First-principles data

L21 InPd2Sc / DFT-r2SCAN / electrical resistivity due to phonon scattering at room temperature in the direction of highest conductivity (r²SCAN plus any spin-orbit coupling correction) 16.74 μΩ·cm
GaCu5Pd2 [Pbam] / DFT-r2SCAN / electrical resistivity due to phonon scattering at room temperature in the direction of highest conductivity (r²SCAN plus any spin-orbit coupling correction) 5.94 μΩ·cm
In6Mg6La [Immm] / DFT-r2SCAN / electrical resistivity due to phonon scattering at room temperature in the direction of highest conductivity (r²SCAN plus any spin-orbit coupling correction) 20.52 μΩ·cm / density × phonon-limited electrical resistivity at room temperature 125.3 μΩ cm g/cm³
Pd3Se8 [R-3] / DFT-r2SCAN / electrical resistivity due to phonon scattering at room temperature in the direction of highest conductivity (r²SCAN plus any spin-orbit coupling correction) 94.67 μΩ·cm
MoRu3 [P-6m2] / DFT-r2SCAN / electrical resistivity due to phonon scattering at room temperature in the direction of highest conductivity (r²SCAN plus any spin-orbit coupling correction) 16.07 μΩ·cm
Ti4AlN3 [P63/mmc] / DFT-r2SCAN / electrical resistivity due to phonon scattering at room temperature in the direction of highest conductivity (r²SCAN plus any spin-orbit coupling correction) 43.95 μΩ·cm
CuZrSi2 [P4/nmm], spin-orbit: if heavy / DFT-r2SCAN / electrical resistivity due to phonon scattering at room temperature in the direction of highest conductivity (r²SCAN plus any spin-orbit coupling correction) 19.25 μΩ·cm / maximum-to-minimum directional resistivity ratio from r2SCAN with any spin-orbit coupling correction 1.87 / ρ_ph(77 K) from Ziman's formula (r2SCAN, with any SOC correction) 2.14 μΩ·cm / phonon-limited TCR at room temperature (r2SCAN, including any SOC correction) 0.400 % per K / Drude relaxation time at room temperature 11.7 fs / plasma energy ħω_p (r2SCAN) 4.29 eV
La8Ge5Se [I-4] / DFT-r2SCAN / electrical resistivity due to phonon scattering at room temperature in the direction of highest conductivity (r²SCAN plus any spin-orbit coupling correction) 305.01 μΩ·cm